- the gas-phase dissociation GaCl(PH3) → Ga(PH3) + Cl: r2SCAN-D4//ωB97X-D3(BJ) (remark: not checked against measurements) dissociation energy at 0 K 4.58 eV